Fm-3m Ir(111) on Im-3m Nb(111)
functional: r²SCAN+rVV10
interfacial work of separation: 4.96 J m⁻²
minimum atom–atom distance between film and substrate: 2.50 angstrom
Φ(film) − Φ(substrate): 1.72 eV

CaF2(110)/Ba2TiSi2O8(110) stack, lattice match 2
functional: r²SCAN+rVV10
interfacial work of separation: 1.17 J m⁻²
minimum atom–atom distance between film and substrate: 1.99 angstrom
interface dipole barrier: -1.62 eV

ZnCl2(110)/ZnGa2O4(111) stack
functional: r²SCAN+rVV10
interfacial work of separation: 1.47 J m⁻²
minimum atom–atom distance between film and substrate: 1.99 angstrom
interface dipole barrier: 1.91 eV

Fm-3m Au(111) on P4/mmm PdHg(101), fit 3
functional: r²SCAN+rVV10
interfacial work of separation: 2.33 J m⁻²
minimum atom–atom distance between film and substrate: 2.87 angstrom
Φ(film) − Φ(substrate): 0.526 eV

ZrN(100)/Fe(110) stack, lattice match 2
functional: r²SCAN+rVV10
interfacial work of separation: 2.73 J m⁻²
minimum atom–atom distance between film and substrate: 2.21 angstrom
Φ(film) − Φ(substrate): -2.93 eV

NaCl(100)/tetragonal HfO2(100) stack, lattice match 2
functional: r²SCAN+rVV10
interfacial work of separation: 0.656 J m⁻²
minimum atom–atom distance between film and substrate: 2.22 angstrom
interface dipole barrier: -0.144 eV

ScS(100)/CrB(010) stack
functional: r²SCAN+rVV10
interfacial work of separation: 2.40 J m⁻²
minimum atom–atom distance between film and substrate: 2.33 angstrom
Φ(film) − Φ(substrate): -1.55 eV

MoN(10-10)/TiSi2(010) (Cmcm) stack
functional: r²SCAN+rVV10
interfacial work of separation: 3.43 J m⁻²
minimum atom–atom distance between film and substrate: 2.10 angstrom
Φ(film) − Φ(substrate): 1.02 eV

monoclinic Ga2O3(100)/InP(100) stack
functional: r²SCAN+rVV10
interfacial work of separation: 0.613 J m⁻²
minimum atom–atom distance between film and substrate: 2.26 angstrom
interface dipole barrier: -0.0425 eV

Pm-3m KZnF3(110) on Pnma LaGaO3(001), fit 2
functional: r²SCAN+rVV10
interfacial work of separation: 2.14 J m⁻²
minimum atom–atom distance between film and substrate: 1.94 angstrom
interface dipole barrier: 0.346 eV

Fm-3m Pt(100) on I4/mmm Sr3Ti2O7(001), fit 2
functional: r²SCAN+rVV10
remark: this method failed a lab check: work of separation
interfacial work of separation: 1.41 J m⁻²

P-3m1 La2O2S(01-11) on Pnma YCuS2(100)
functional: r²SCAN+rVV10
interfacial work of separation: 0.832 J m⁻²
minimum atom–atom distance between film and substrate: 2.16 angstrom
interface dipole barrier: -1.82 eV